Relaxed structures from a DFT study of Mo(N(CH3)2)4 adsorbed on Mo(321) precovered with 5.4 CH3 per nm²

They can include metastable forms and reference structures, such as a clean host or a free molecule. Learned potentials proposed many of the starting structures, and made any amorphous part.

A slab (C17H51Mo100N4), relaxed in rev-vdW-DF2 with the first 45 atoms held:
172
Lattice="13.6343 0 0 -5.9991 12.2436 0 0 0 27.5" pbc="T T F"
Mo 0 0 6
Mo 2.363 1.36 6
Mo 4.727 2.721 6
Mo 7.09 4.081 6
Mo 9.453 5.442 6
Mo -1.818 6.802 6
Mo 0.545 8.162 6
Mo 2.909 9.523 6
Mo 5.272 10.883 6
Mo 9.271 0.291 6.841
Mo 11.635 1.652 6.841
Mo 0.364 3.012 6.841
Mo 2.727 4.373 6.841
Mo 5.09 5.733 6.841
Mo 7.453 7.093 6.841
Mo -3.818 8.454 6.841
Mo -1.454 9.814 6.841
Mo 0.909 11.175 6.841
Mo 4.908 0.583 7.683
Mo 7.272 1.943 7.683
Mo 9.635 3.304 7.683
Mo -1.636 4.664 7.683
Mo 0.727 6.025 7.683
Mo 3.09 7.385 7.683
Mo 5.454 8.745 7.683
Mo 7.817 10.106 7.683
Mo -3.454 11.466 7.683
Mo 0.545 0.875 8.525
Mo 2.909 2.235 8.525
Mo 5.272 3.595 8.525
Mo 7.635 4.956 8.525
Mo 9.998 6.316 8.525
Mo -1.272 7.677 8.525
Mo 1.091 9.037 8.525
Mo 3.454 10.397 8.525
Mo 5.817 11.758 8.525
Mo 9.817 1.166 9.366
Mo 12.18 2.526 9.366
Mo 0.909 3.887 9.366
Mo 3.272 5.247 9.366
Mo 5.636 6.608 9.366
Mo 7.999 7.968 9.366
Mo -3.272 9.328 9.366
Mo -0.909 10.689 9.366
Mo 1.454 12.049 9.366
Mo 3.1 0.115 10.229
Mo 5.45 1.477 10.232
Mo 7.819 2.836 10.2
Mo 10.155 4.197 10.216
Mo -1.106 5.559 10.218
Mo 1.278 6.917 10.207
Mo 3.629 8.261 10.237
Mo 5.993 9.641 10.211
Mo -5.269 10.996 10.207
Mo 1.11 1.787 11.046
Mo 1.65 9.939 11.043
Mo 12.374 0.421 11.073
Mo 3.463 3.143 11.059
Mo 5.837 4.509 11.063
Mo 8.199 5.845 11.058
Mo -3.1 7.211 11.073
Mo -0.697 8.585 11.063
Mo 4.017 11.308 11.068
Mo 8.549 8.849 11.839
Mo 8.033 0.706 11.875
Mo 10.369 2.052 11.884
Mo -0.96 3.409 11.859
Mo 1.446 4.793 11.879
Mo 3.795 6.141 11.9
Mo 6.224 7.484 11.916
Mo -2.713 10.219 11.885
Mo -0.351 11.584 11.916
Mo 6.048 2.313 12.703
Mo -0.519 6.379 12.712
Mo 4.21 9.127 12.703
Mo 6.542 10.456 12.72
Mo -4.723 11.844 12.734
Mo 3.652 0.941 12.822
Mo 8.361 3.687 12.827
Mo 10.722 5.032 12.823
Mo 1.852 7.798 12.868
Mo 1.534 2.677 13.437
Mo -2.574 8.111 13.447
Mo 12.892 1.25 13.483
Mo 3.967 3.953 13.455
Mo 6.304 5.354 13.51
Mo -0.188 9.38 13.47
Mo 2.195 10.888 13.466
Mo 4.551 12.181 13.621
Mo 8.698 6.652 13.688
Mo 6.738 8.368 14.242
Mo 6.152 0.091 14.277
Mo 8.528 1.626 14.326
Mo -0.325 4.301 14.272
Mo -4.55 9.799 14.258
Mo 1.98 5.613 14.391
Mo 4.428 6.903 14.353
Mo -2.204 11.005 14.359
Mo 10.899 3.108 14.453
C 3.152 2.252 14.937
H 3.696 1.278 15.061
C 1.127 8.054 15.057
H 5.946 3.327 15.332
H -2.053 6.546 15.251
H 0.148 8.583 15.341
C 6.248 12.182 15.297
H 13.215 0.52 15.43
H 6.586 11.133 15.382
H 3.789 3.013 15.459
H -2.83 8.211 15.516
H 2.553 10.555 15.508
C 3.397 11.315 15.47
H 2.228 2.146 15.557
Mo 8.872 4.341 15.585
H 0.871 7.08 15.564
N 9.5 6.531 15.719
H 1.898 8.537 15.677
C -2.805 7.109 15.833
H 5.628 1.673 15.947
H 4.238 10.765 15.913
C 5.264 8.354 16.01
H 5.802 9.339 16.001
N 7.652 2.323 16.102
C 6.22 2.605 16.118
H 4.204 8.648 16.119
C -3.751 10.953 16.12
H 11.666 0.182 16.193
C 0.886 4.536 16.219
C 3.393 5.951 16.215
H -4.875 10.897 16.165
C -0.738 11.387 16.188
H 3.08 12.071 16.204
H 0.048 3.779 16.291
H 4.49 6.154 16.32
H -3.563 12.022 16.328
H -1.085 10.357 16.416
H 0.363 11.316 16.366
H 7.611 7.11 16.504
H 8.839 8.401 16.474
N 10.774 3.632 16.57
H 1.733 3.947 16.591
H 3.348 4.931 16.613
H -1.548 5.309 16.628
C 8.675 7.314 16.649
H 10.517 1.543 16.73
H 6.267 5.364 16.656
H 2.902 6.634 16.931
H -2.452 7.207 16.878
H 5.57 7.844 16.937
H 0.645 5.303 16.972
H -3.383 10.364 16.977
H -1.166 12.058 16.951
H 5.889 2.98 17.101
C 10.965 2.368 17.294
C -2.104 4.662 17.306
C 7.893 1.656 17.396
H 12.045 2.152 17.402
H 7.166 0.837 17.536
H 8.891 1.23 17.482
N 8.077 4.709 17.501
C 6.742 5.241 17.642
H 8.942 7.108 17.704
H 10.874 5.297 17.919
H -1.368 4.196 17.982
H 7.752 2.377 18.216
H 6.732 6.231 18.154
H 10.527 2.379 18.31
H 6.09 4.587 18.263
H 9.571 3.993 18.824
C 8.663 4.601 18.816
H 8.921 5.597 19.252
H 7.95 4.144 19.537

A slab (C17H51Mo100N4), relaxed in rev-vdW-DF2 with the first 45 atoms held:
172
Lattice="13.6343 0 0 -5.9991 12.2436 0 0 0 27.5" pbc="T T F"
Mo 0 0 6
Mo 2.363 1.36 6
Mo 4.727 2.721 6
Mo 7.09 4.081 6
Mo 9.453 5.442 6
Mo -1.818 6.802 6
Mo 0.545 8.162 6
Mo 2.909 9.523 6
Mo 5.272 10.883 6
Mo 9.271 0.291 6.841
Mo 11.635 1.652 6.841
Mo 0.364 3.012 6.841
Mo 2.727 4.373 6.841
Mo 5.09 5.733 6.841
Mo 7.453 7.093 6.841
Mo -3.818 8.454 6.841
Mo -1.454 9.814 6.841
Mo 0.909 11.175 6.841
Mo 4.908 0.583 7.683
Mo 7.272 1.943 7.683
Mo 9.635 3.304 7.683
Mo -1.636 4.664 7.683
Mo 0.727 6.025 7.683
Mo 3.09 7.385 7.683
Mo 5.454 8.745 7.683
Mo 7.817 10.106 7.683
Mo -3.454 11.466 7.683
Mo 0.545 0.875 8.525
Mo 2.909 2.235 8.525
Mo 5.272 3.595 8.525
Mo 7.635 4.956 8.525
Mo 9.998 6.316 8.525
Mo -1.272 7.677 8.525
Mo 1.091 9.037 8.525
Mo 3.454 10.397 8.525
Mo 5.817 11.758 8.525
Mo 9.817 1.166 9.366
Mo 12.18 2.526 9.366
Mo 0.909 3.887 9.366
Mo 3.272 5.247 9.366
Mo 5.636 6.608 9.366
Mo 7.999 7.968 9.366
Mo -3.272 9.328 9.366
Mo -0.909 10.689 9.366
Mo 1.454 12.049 9.366
Mo 3.092 0.114 10.219
Mo 5.445 1.485 10.224
Mo 7.806 2.838 10.239
Mo 10.177 4.207 10.227
Mo -1.088 5.558 10.225
Mo 1.268 6.915 10.208
Mo 3.641 8.268 10.198
Mo 6.001 9.643 10.198
Mo -5.27 10.991 10.218
Mo 12.392 0.424 11.042
Mo 1.121 1.774 11.031
Mo -0.712 8.573 11.048
Mo 1.642 9.911 11.046
Mo 4.025 11.306 11.046
Mo 3.476 3.127 11.071
Mo 5.806 4.497 11.085
Mo 8.19 5.862 11.079
Mo -3.088 7.227 11.083
Mo -0.364 11.558 11.847
Mo 7.968 0.673 11.881
Mo 10.347 2.044 11.905
Mo -0.894 3.404 11.877
Mo 1.47 4.783 11.908
Mo 3.79 6.119 11.863
Mo 6.194 7.487 11.881
Mo 8.538 8.867 11.896
Mo -2.712 10.23 11.897
Mo 8.361 3.659 12.732
Mo 10.761 5.009 12.74
Mo -0.513 6.406 12.74
Mo 1.821 7.815 12.74
Mo 4.202 9.11 12.692
Mo -4.692 11.887 12.736
Mo 3.662 0.981 12.772
Mo 6.015 2.328 12.805
Mo 6.575 10.468 12.762
Mo 12.872 1.269 13.438
Mo 4.533 12.114 13.448
Mo 1.664 2.685 13.519
Mo 6.316 5.434 13.496
Mo -2.588 8.058 13.463
Mo -0.169 9.475 13.524
Mo 2.172 10.834 13.492
Mo 8.707 6.737 13.614
Mo 3.966 4.041 13.716
Mo 10.857 2.877 14.241
Mo 6.215 0.223 14.329
Mo -0.364 4.073 14.35
Mo 4.361 7.084 14.285
Mo -4.57 9.76 14.339
Mo -2.138 10.991 14.276
Mo 8.55 1.446 14.364
Mo 2.018 5.732 14.368
Mo 6.695 8.467 14.354
H 6.96 4.691 15.32
C 7.748 5.506 15.343
C 10.275 6.839 15.346
H 0.228 1.147 15.421
C 3.603 11.454 15.394
H 10.608 5.804 15.529
H -2.417 7.447 15.475
H 8.635 4.929 15.62
H 0.098 9.23 15.639
H 2.99 10.536 15.595
H 4.656 11.153 15.595
C -0.806 9.892 15.818
H 4.175 1.712 15.886
N 4.143 3.833 15.9
H -0.94 5.479 15.912
H -0.39 7.168 15.887
Mo 1.972 3.78 16.031
H 3.901 8.413 16.045
C -3.635 11.135 16.005
H -2.995 12.059 15.964
H 12.159 1.36 16.068
H 5.755 2.512 16.064
C 9.535 2.626 16.124
C 5.02 8.347 16.052
H -4.653 11.557 16.082
C -0.401 1.603 16.234
H 10.19 3.541 16.204
H 7.476 6.16 16.186
H 9.633 7.156 16.18
H 5.315 9.403 16.183
H 3.325 12.185 16.169
N -0.154 3.047 16.326
C 7.904 9.053 16.253
C 6.991 0.454 16.413
C 4.695 2.559 16.362
H 8.556 3.021 16.441
N 1.163 5.819 16.35
H 4.554 5.856 16.384
C -0.252 6.204 16.401
H -1.533 9.257 16.351
H -0.416 10.629 16.535
H 7.501 8.094 16.625
H 8.968 9.006 16.553
H 5.956 0.522 16.809
C 4.731 4.846 16.782
H 7.438 9.866 16.831
H 1.406 11.743 16.766
H 7.537 1.267 16.912
H 9.904 1.931 16.898
H 5.82 4.704 16.883
H 1.733 7.791 16.899
H -3.394 10.604 16.939
H 5.321 7.798 16.96
H -0.106 1.064 17.154
H 2.131 1.287 17.329
H 2.913 6.53 17.349
C 1.846 6.752 17.265
H -0.625 6.303 17.44
H 4.625 2.47 17.462
C -0.749 3.472 17.612
H 11.784 3.54 17.56
H 4.293 4.775 17.794
H -0.351 4.432 17.941
N 2.22 3.284 18.018
C 2.195 1.861 18.269
H 1.393 6.709 18.274
H -0.501 2.738 18.398
H 3.114 1.514 18.788
H 1.338 1.558 18.911
H 2.369 5.092 19.097
C 2.288 4.012 19.261
H 3.165 3.699 19.869
H 1.391 3.83 19.895

A slab (C17H51Mo100N4), relaxed in rev-vdW-DF2 with the first 45 atoms held:
172
Lattice="13.6343 0 0 -5.9991 12.2436 0 0 0 27.5" pbc="T T F"
Mo 0 0 6
Mo 2.363 1.36 6
Mo 4.727 2.721 6
Mo 7.09 4.081 6
Mo 9.453 5.442 6
Mo -1.818 6.802 6
Mo 0.545 8.162 6
Mo 2.909 9.523 6
Mo 5.272 10.883 6
Mo 9.271 0.291 6.841
Mo 11.635 1.652 6.841
Mo 0.364 3.012 6.841
Mo 2.727 4.373 6.841
Mo 5.09 5.733 6.841
Mo 7.453 7.093 6.841
Mo -3.818 8.454 6.841
Mo -1.454 9.814 6.841
Mo 0.909 11.175 6.841
Mo 4.908 0.583 7.683
Mo 7.272 1.943 7.683
Mo 9.635 3.304 7.683
Mo -1.636 4.664 7.683
Mo 0.727 6.025 7.683
Mo 3.09 7.385 7.683
Mo 5.454 8.745 7.683
Mo 7.817 10.106 7.683
Mo -3.454 11.466 7.683
Mo 0.545 0.875 8.525
Mo 2.909 2.235 8.525
Mo 5.272 3.595 8.525
Mo 7.635 4.956 8.525
Mo 9.998 6.316 8.525
Mo -1.272 7.677 8.525
Mo 1.091 9.037 8.525
Mo 3.454 10.397 8.525
Mo 5.817 11.758 8.525
Mo 9.817 1.166 9.366
Mo 12.18 2.526 9.366
Mo 0.909 3.887 9.366
Mo 3.272 5.247 9.366
Mo 5.636 6.608 9.366
Mo 7.999 7.968 9.366
Mo -3.272 9.328 9.366
Mo -0.909 10.689 9.366
Mo 1.454 12.049 9.366
Mo 3.08 0.105 10.222
Mo 5.444 1.479 10.22
Mo 7.809 2.833 10.228
Mo 10.193 4.197 10.219
Mo -1.085 5.551 10.238
Mo 1.279 6.917 10.211
Mo 3.624 8.276 10.222
Mo 5.997 9.643 10.216
Mo -5.285 11.004 10.213
Mo 1.117 1.762 11.036
Mo 8.211 5.854 11.05
Mo 12.383 0.414 11.054
Mo 3.474 3.128 11.055
Mo 5.815 4.487 11.076
Mo -3.065 7.217 11.057
Mo -0.701 8.579 11.056
Mo 1.656 9.933 11.084
Mo 4.005 11.314 11.085
Mo -2.748 10.233 11.836
Mo 7.977 0.697 11.9
Mo 10.355 2.089 11.898
Mo -0.894 3.407 11.889
Mo 1.485 4.781 11.912
Mo 3.798 6.116 11.863
Mo 6.164 7.48 11.858
Mo 8.545 8.862 11.882
Mo -0.345 11.568 11.883
Mo 3.712 0.973 12.746
Mo 8.372 3.693 12.732
Mo -0.461 6.387 12.73
Mo 4.256 9.083 12.742
Mo 6.02 2.322 12.79
Mo 10.777 5.048 12.831
Mo 1.849 7.816 12.82
Mo 6.58 10.447 12.76
Mo -4.681 11.877 12.829
Mo 12.855 1.287 13.417
Mo 6.335 5.365 13.445
Mo -0.266 9.468 13.433
Mo 1.646 2.672 13.507
Mo 8.636 6.722 13.451
Mo -2.564 8.037 13.459
Mo 4.51 12.143 13.469
Mo 2.191 10.823 13.612
Mo 3.975 3.95 13.685
Mo 8.498 1.566 14.346
Mo 10.843 2.839 14.291
Mo 4.479 6.975 14.293
Mo -4.536 9.601 14.266
Mo -2.183 11.061 14.263
Mo 6.187 0.132 14.423
Mo -0.312 4.067 14.359
Mo 2.109 5.645 14.384
Mo 6.774 8.357 14.392
H 1.246 0.292 14.819
C 10.332 6.366 14.918
C 1.334 9.01 14.916
H 10.911 5.4 15.024
H 1.866 8.001 14.998
C 3.807 10.898 15.321
C -4.294 11.589 15.282
H -2.639 7.135 15.42
H 4.816 11.415 15.412
H -0.236 1.158 15.529
H 0.367 8.883 15.468
H 4.078 9.85 15.476
H 9.436 6.26 15.578
H 1.943 9.685 15.551
H 5.219 1.775 15.702
N 4.16 3.588 15.847
H -3.383 12.024 15.777
H 3.483 1.586 15.936
H -0.22 7.177 15.943
C 9.395 3.079 16.021
H 8.294 3.244 15.998
Mo 1.998 3.678 16.049
H -0.84 5.521 15.982
H 9.791 4.114 16.051
H -4.973 11.339 16.117
H 11.787 1.719 16.173
C 4.348 2.203 16.246
C 5.338 7.957 16.217
C 8.174 8.762 16.229
C -0.958 11.249 16.226
H 3.238 11.255 16.192
C 7.488 0.754 16.294
C -0.739 1.752 16.324
H 6.15 4.208 16.268
H -4.351 8.914 16.347
H -1.747 10.44 16.286
N -0.22 3.115 16.396
H 4.907 5.477 16.406
N 1.272 5.724 16.383
H 4.232 7.821 16.352
H 8.58 0.89 16.462
C -0.116 6.211 16.459
H 5.492 9.002 16.536
C 5.109 4.416 16.592
H 8.022 7.735 16.599
H -0.069 10.709 16.579
H 1.325 11.999 16.718
H 6.988 1.491 16.942
H 7.694 9.464 16.931
H 9.648 2.595 16.979
H 5.824 7.303 16.957
H -1.241 11.986 16.995
H 1.961 7.553 17.235
H -0.566 1.174 17.257
H 4.511 2.107 17.334
H 3.089 6.177 17.385
C 2.031 6.461 17.405
H 1.517 1.183 17.466
H -0.461 6.337 17.502
H -1.808 3.997 17.566
C -0.764 3.648 17.668
H 5.041 4.223 17.68
N 2.247 3.089 18.015
H -0.145 4.457 18.058
C 1.901 1.724 18.343
H -0.757 2.854 18.435
H 1.624 6.255 18.414
H 2.789 1.157 18.702
H 3.188 4.74 18.945
H 1.141 1.662 19.152
C 2.833 3.729 19.169
H 3.696 3.15 19.566
H 2.103 3.803 20.006

A slab (C17H51Mo100N4), relaxed in rev-vdW-DF2 with the first 45 atoms held:
172
Lattice="13.6343 0 0 -5.9991 12.2436 0 0 0 27.5" pbc="T T F"
Mo 0 0 6
Mo 2.363 1.36 6
Mo 4.727 2.721 6
Mo 7.09 4.081 6
Mo 9.453 5.442 6
Mo -1.818 6.802 6
Mo 0.545 8.162 6
Mo 2.909 9.523 6
Mo 5.272 10.883 6
Mo 9.271 0.291 6.841
Mo 11.635 1.652 6.841
Mo 0.364 3.012 6.841
Mo 2.727 4.373 6.841
Mo 5.09 5.733 6.841
Mo 7.453 7.093 6.841
Mo -3.818 8.454 6.841
Mo -1.454 9.814 6.841
Mo 0.909 11.175 6.841
Mo 4.908 0.583 7.683
Mo 7.272 1.943 7.683
Mo 9.635 3.304 7.683
Mo -1.636 4.664 7.683
Mo 0.727 6.025 7.683
Mo 3.09 7.385 7.683
Mo 5.454 8.745 7.683
Mo 7.817 10.106 7.683
Mo -3.454 11.466 7.683
Mo 0.545 0.875 8.525
Mo 2.909 2.235 8.525
Mo 5.272 3.595 8.525
Mo 7.635 4.956 8.525
Mo 9.998 6.316 8.525
Mo -1.272 7.677 8.525
Mo 1.091 9.037 8.525
Mo 3.454 10.397 8.525
Mo 5.817 11.758 8.525
Mo 9.817 1.166 9.366
Mo 12.18 2.526 9.366
Mo 0.909 3.887 9.366
Mo 3.272 5.247 9.366
Mo 5.636 6.608 9.366
Mo 7.999 7.968 9.366
Mo -3.272 9.328 9.366
Mo -0.909 10.689 9.366
Mo 1.454 12.049 9.366
Mo 3.099 0.112 10.222
Mo 5.443 1.477 10.214
Mo 7.818 2.831 10.192
Mo 10.154 4.199 10.212
Mo -1.102 5.558 10.216
Mo 1.285 6.912 10.219
Mo 3.635 8.268 10.247
Mo 5.996 9.64 10.209
Mo -5.285 10.994 10.216
Mo 1.105 1.782 11.039
Mo 3.465 3.143 11.046
Mo 1.646 9.931 11.049
Mo 12.367 0.417 11.067
Mo 5.845 4.513 11.056
Mo 8.204 5.851 11.054
Mo -3.091 7.211 11.075
Mo -0.697 8.579 11.057
Mo 4.012 11.302 11.118
Mo 8.546 8.852 11.847
Mo 8.018 0.716 11.867
Mo 10.361 2.057 11.868
Mo -0.955 3.423 11.851
Mo 1.453 4.786 11.873
Mo 3.812 6.14 11.895
Mo 6.237 7.497 11.925
Mo -2.723 10.223 11.863
Mo -0.335 11.574 11.915
Mo 6.04 2.316 12.683
Mo -0.489 6.392 12.735
Mo 4.235 9.114 12.723
Mo -4.69 11.844 12.717
Mo 3.652 0.953 12.809
Mo 8.363 3.702 12.814
Mo 10.739 5.032 12.815
Mo 6.549 10.492 12.817
Mo 1.883 7.765 12.861
Mo 1.533 2.656 13.427
Mo -2.558 8.118 13.447
Mo -0.232 9.457 13.45
Mo 12.886 1.268 13.458
Mo 3.981 3.945 13.452
Mo 6.307 5.351 13.51
Mo 2.187 10.783 13.594
Mo 4.501 12.205 13.581
Mo 8.722 6.63 13.699
Mo -4.514 9.754 14.244
Mo 6.144 0.128 14.264
Mo 8.491 1.677 14.273
Mo -0.309 4.305 14.271
Mo 6.755 8.3 14.281
Mo 10.907 3.096 14.441
Mo 2.059 5.516 14.394
Mo 4.448 6.894 14.364
Mo -2.198 11.035 14.359
C 3.156 2.246 14.935
H 6.879 10.839 14.887
H 1.786 7.875 14.98
C 1.322 8.918 14.965
C 6.314 11.843 14.966
H 3.703 1.278 15.074
H 13.17 0.307 15.252
H -2.008 6.502 15.254
H 2.226 2.148 15.55
H 3.788 3.015 15.453
H 5.935 3.409 15.478
H -2.763 8.175 15.515
H 0.336 8.774 15.488
C 3.32 11.307 15.529
Mo 8.894 4.321 15.583
N 9.543 6.509 15.722
H 1.961 9.489 15.658
H 3.938 12.215 15.732
C -2.755 7.073 15.832
H 5.784 11.719 15.925
H 5.631 1.73 16.016
H 3.865 10.461 15.968
N 7.669 2.345 16.079
C 5.319 8.364 16.058
H 4.228 8.537 16.144
H 5.748 9.393 16.078
C -3.733 10.941 16.114
H 2.433 11.512 16.147
C 6.244 2.641 16.205
C 0.907 4.568 16.212
C 3.397 5.972 16.239
H -4.851 10.805 16.162
C -0.761 11.453 16.201
H 0.055 3.831 16.303
H -3.617 12.02 16.319
H 4.48 6.214 16.381
H -1.102 10.422 16.428
H 0.332 11.395 16.406
H 7.667 7.122 16.513
H 8.925 8.384 16.504
H 10.772 1.439 16.646
N 10.835 3.565 16.564
H 1.729 3.979 16.639
H 3.367 4.952 16.642
H -1.524 5.272 16.668
H 6.315 5.43 16.7
C 8.736 7.299 16.662
H 0.67 5.387 16.911
H 2.85 6.639 16.929
H -2.404 7.172 16.878
H 5.644 7.861 16.983
H -3.335 10.38 16.976
H -1.21 12.125 16.95
C 11.118 2.289 17.247
H 5.992 2.967 17.227
H 9.007 1.164 17.261
C 8.02 1.621 17.311
C -2.102 4.622 17.324
H 12.21 2.166 17.377
H 7.287 0.815 17.497
N 8.111 4.692 17.51
C 6.799 5.272 17.677
H 8.994 7.069 17.714
H 10.835 5.252 17.891
H -1.392 4.182 18.045
H 10.652 2.224 18.249
H 7.987 2.305 18.172
H 6.832 6.252 18.207
H 6.13 4.633 18.295
H 9.582 3.871 18.796
C 8.698 4.515 18.818
H 8.999 5.484 19.286
H 7.971 4.062 19.527

A slab (C17H51Mo100N4), relaxed in rev-vdW-DF2 with the first 45 atoms held:
172
Lattice="13.6343 0 0 -5.9991 12.2436 0 0 0 27.5" pbc="T T F"
Mo 0 0 6
Mo 2.363 1.36 6
Mo 4.727 2.721 6
Mo 7.09 4.081 6
Mo 9.453 5.442 6
Mo -1.818 6.802 6
Mo 0.545 8.162 6
Mo 2.909 9.523 6
Mo 5.272 10.883 6
Mo 9.271 0.291 6.841
Mo 11.635 1.652 6.841
Mo 0.364 3.012 6.841
Mo 2.727 4.373 6.841
Mo 5.09 5.733 6.841
Mo 7.453 7.093 6.841
Mo -3.818 8.454 6.841
Mo -1.454 9.814 6.841
Mo 0.909 11.175 6.841
Mo 4.908 0.583 7.683
Mo 7.272 1.943 7.683
Mo 9.635 3.304 7.683
Mo -1.636 4.664 7.683
Mo 0.727 6.025 7.683
Mo 3.09 7.385 7.683
Mo 5.454 8.745 7.683
Mo 7.817 10.106 7.683
Mo -3.454 11.466 7.683
Mo 0.545 0.875 8.525
Mo 2.909 2.235 8.525
Mo 5.272 3.595 8.525
Mo 7.635 4.956 8.525
Mo 9.998 6.316 8.525
Mo -1.272 7.677 8.525
Mo 1.091 9.037 8.525
Mo 3.454 10.397 8.525
Mo 5.817 11.758 8.525
Mo 9.817 1.166 9.366
Mo 12.18 2.526 9.366
Mo 0.909 3.887 9.366
Mo 3.272 5.247 9.366
Mo 5.636 6.608 9.366
Mo 7.999 7.968 9.366
Mo -3.272 9.328 9.366
Mo -0.909 10.689 9.366
Mo 1.454 12.049 9.366
Mo 3.078 0.121 10.214
Mo 5.46 1.48 10.206
Mo 7.811 2.84 10.221
Mo 10.177 4.204 10.229
Mo -1.082 5.558 10.209
Mo 1.273 6.907 10.241
Mo 3.628 8.266 10.234
Mo 6.001 9.623 10.22
Mo -5.275 10.999 10.213
Mo 4.029 11.286 11.031
Mo 12.392 0.404 11.059
Mo 1.099 1.798 11.065
Mo 3.474 3.15 11.059
Mo 5.847 4.493 11.072
Mo 8.169 5.853 11.098
Mo -3.076 7.216 11.062
Mo -0.702 8.585 11.06
Mo 1.673 9.933 11.058
Mo 10.345 2.037 11.841
Mo -2.772 10.228 11.846
Mo 8.014 0.693 11.9
Mo -0.924 3.44 11.902
Mo 1.449 4.804 11.919
Mo 3.88 6.13 11.913
Mo 6.181 7.496 11.865
Mo 8.525 8.854 11.881
Mo -0.369 11.588 11.875
Mo 3.677 0.973 12.695
Mo 6.045 2.307 12.74
Mo 10.715 5.035 12.743
Mo 8.41 3.654 12.78
Mo -0.554 6.43 12.826
Mo 1.878 7.768 12.832
Mo 4.287 9.121 12.774
Mo 6.596 10.539 12.752
Mo -4.684 11.848 12.812
Mo -0.278 9.55 13.427
Mo 2.203 10.734 13.425
Mo 12.888 1.332 13.467
Mo 1.603 2.594 13.475
Mo 3.952 3.979 13.471
Mo 8.658 6.701 13.523
Mo -2.585 8.052 13.457
Mo 4.536 12.162 13.467
Mo 6.416 5.344 13.743
Mo 6.118 0.192 14.287
Mo 8.537 1.391 14.333
Mo 10.959 2.842 14.317
Mo 2.01 5.512 14.267
Mo 4.392 6.902 14.35
Mo -4.428 9.664 14.319
Mo -2.171 11.06 14.338
Mo -0.455 4.273 14.382
Mo 6.843 8.399 14.401
C 1.349 9.086 14.868
C 0.848 0.962 15.037
C -1.199 6.851 15.005
H 1.771 8.03 14.965
H 5.096 2.916 15.237
H -4.656 12.213 15.165
H -2.087 7.488 15.347
H 2.108 9.736 15.378
H 1.588 1.705 15.463
H -1.506 5.911 15.51
H 0.447 9.111 15.533
H -0.352 7.26 15.574
H 4.65 12.102 15.634
C 10.378 0.948 15.746
H -0.021 0.962 15.734
H 7.411 2.733 15.833
N 6.334 4.545 15.8
H 4.22 4.376 15.883
H 4.852 9.902 15.92
C 4.505 0.25 16.006
H 3.482 0.67 16.021
H 5.148 1.159 16.041
H 11.36 1.414 15.973
C 5.124 3.75 15.99
H 8.412 4.206 16.048
H 9.829 6.112 16.025
H 3.563 8.481 15.976
C 7.581 0.135 16.133
C 1.041 4.754 16.19
Mo 6.473 6.709 16.224
C -3.045 10.026 16.192
H 0.748 11.64 16.228
C -1.79 3.691 16.307
C 7.454 3.746 16.301
H 2.156 4.779 16.318
H -3.581 9.051 16.295
H 2.465 11.757 16.337
H 10.739 3.597 16.455
N 6.657 8.932 16.53
H -2.004 9.748 16.454
H 6.134 10.967 16.509
H 0.78 3.776 16.623
H 9.83 0.982 16.702
N 4.431 6.691 16.702
C 5.645 9.989 16.67
H -1.559 4.648 16.794
H 0.632 5.546 16.845
H -1.321 2.906 16.923
C 3.534 7.832 16.87
H -1.309 11.95 16.946
H 7.438 0.831 16.98
H 5.076 3.25 16.979
H 2.495 7.489 17.024
H -3.431 10.707 16.967
C 9.572 6.226 17.091
N 8.155 6.416 17.247
H 8.044 10.36 17.284
H 7.38 3.589 17.4
H 10.154 7.081 17.503
H 8.548 8.649 17.47
C 7.698 9.33 17.491
H 9.91 5.324 17.639
H 3.82 8.457 17.738
H 5.21 10.005 17.691
H 3.229 5.371 17.901
C 4.227 5.845 17.895
H 4.985 5.059 17.98
H 7.279 9.337 18.518
C 7.753 6.349 18.64
H 4.291 6.478 18.802
H 6.688 6.631 18.765
H 7.882 5.33 19.06
H 8.338 7.053 19.267
